CdSiN2 (space group Pna21) by HSE06, intrinsic part, bands filled at 300 K -> spin Hall conductivity (HSE06) 1 ħ/e S/cm, SHC for spin along the spin-current direction (HSE06) 0 ħ/e S/cm
cubic ScHf3N4 (space group Pm-3m) by HSE06, intrinsic part, bands filled at 300 K -> spin Hall conductivity (HSE06) 17 ħ/e S/cm, SHC for spin along the spin-current direction (HSE06) 0 ħ/e S/cm